First-principles data

formula, space group, method, remark, result
TlAlO₂, R32, r2SCAN meta-GGA, -, average partial charge on thallium by Bader partitioning 0.71 e; average partial charge on aluminum by Bader partitioning 2.57 e; average partial charge on oxygen by Bader partitioning -1.64 e
Rb₃MoF₇, Cm, r²SCAN+U, -, site-projected magnetic moment of Mo 1.18 μ_B
AgRhF₄, C2/c, r2SCAN meta-GGA, -, average partial charge on silver by Bader partitioning 0.85 e; average partial charge on rhodium by Bader partitioning 1.64 e; average partial charge on fluorine by Bader partitioning -0.62 e
ErMgSn, I4/mmm, r2SCAN meta-GGA, "metallic, and in good metals electrons carry most of the heat", carrier thermal conductivity at 300 K according to the Wiedemann–Franz law 30 W/m-K; K/μ 1.49; vl 4.18 km/s; transverse speed of sound 2.49 km/s; average speed of sound 2.76 km/s; Debye temperature 281 K; glass limit of κ_lat 0.60 W/m-K
ordered Hf₀.₅Ti₀.₅Pt₃, P4/mmm, r2SCAN meta-GGA, -, average partial charge on hafnium by Bader partitioning 2.01 e; average partial charge on titanium by Bader partitioning 1.70 e; average partial charge on platinum by Bader partitioning -0.62 e
K2Li2ThSe4, C2/m, HSE06 hybrid DFT, -, calculated smallest direct gap 2.94 eV; calculated electronic band gap Eg with SOC included 2.86 eV; calculated min. direct gap (incl. SOC) 2.88 eV
CsScP₂SeS₆, C2, r²SCAN+rVV10, -, size of the Sc NMR quadrupolar coupling CQ 4.99 MHz; maximum scandium nuclear quadrupole resonance (NQR) frequency 1.02 MHz; EFG Vzz (P) 2.50 ×10²¹ V/m²; asymmetry parameter of the electric field gradient at P 0.21; EFG Vzz (Se) -49.4 ×10²¹ V/m²; asymmetry parameter of the electric field gradient at Se 0.39
WAl₆Ge, Pm3̄, r2SCAN meta-GGA, -, W 5d PDOS at EF (states/eV/W atom) 0.55; Al 3p PDOS at EF (states/eV/Al atom) 0.17; Ge 4s PDOS at EF (states/eV/Ge atom) 0.004; Ge 4p PDOS at EF (states/eV/Ge atom) 0.58